Computed values

Calculations on B20-type manganese monogermanide with r2SCAN yield a manganese 3d occupation number per atom of 5.8, an occupied Mn 3d band center relative to the Fermi level of -2.63 eV, a germanium 4s occupation number per atom of 1.5, an occupied Ge 4s band center relative to the Fermi level of -8.99 eV, a germanium 4p occupation number per atom of 3.0 and an occupied Ge 4p band center relative to the Fermi level of -4.04 eV.
Calculations on Ti10ZnSb5 (I422) with r2SCAN yield an imaginary part of the interband dielectric function at 0.5 eV of 56, an imaginary part of the interband dielectric function at 0.75 eV of 48, an imaginary part of the interband dielectric function at 1 eV of 34, an imaginary part of the interband dielectric function at 1.25 eV of 27, an imaginary part of the interband dielectric function at 1.5 eV of 23 and an imaginary part of the interband dielectric function at 2 eV of 14.
Calculations on Pd6Pt3Ga (P21/m, #11) with r2SCAN yield a resistivity–mean free path product along the worst axis of 13.1 ×10⁻¹⁶ Ω m².
Calculations on BaSn2I6 (R-3m, #166) with r2SCAN+rVV10 yield an in-plane electron effective mass m*ab of 0.29 mₑ and an electron effective mass along the c axis of 15 mₑ.
With r2SCAN+rVV10, we obtain for C9H13NO3 (P21, #4) a nitrogen electric field gradient (Vzz) of -3.31 ×10²¹ V/m², a nitrogen electric field gradient (EFG) asymmetry parameter of 0.98, an absolute value of the nuclear quadrupole coupling constant of nitrogen of 1.64 MHz and a highest pure quadrupole resonance frequency of nitrogen of 1.63 MHz.
With r2SCAN, we obtain for NiPdCuAu (I-4m2, #119) a N(EF) including spin-orbit coupling of 0.63 per eV per atom.
With r2SCAN, we obtain for Pd3InSn2 (Cmcm) a L* of 82, an a* value of 1, a yellowness (b*) of 1 and a chroma C* of 1.
Calculations on YRu3Si2 (P6/mmm) with r2SCAN yield a hyperbolic bandwidth of 0.00 eV and a mean imaginary part of the interband dielectric function from 800 to 2500 nm of 38.